DFT results

Mn$_{3}$Co$_{4}$Al in Im$\bar{3}$m
functional: r2SCAN
average volume per atom: 11 Å³ per atom

CdSiN$_{2}$ in I$\bar{4}$2d
functional: HSEsol
average volume per atom: 11 Å³ per atom